Calculated properties

| Compound | Space group | Functional | net magnetic moment μ [μB/atom] |
|---|---|---|---|
| dinickel phosphide | P-62m | r²SCAN | 0.0 |
| La2CCl | R-3m | r²SCAN | 0.0 |
| BaYZn2Ge2 | P-3m1 | r²SCAN | 0.0 |
| Ta4Ga2C | P-3m1 | r²SCAN | 0.0 |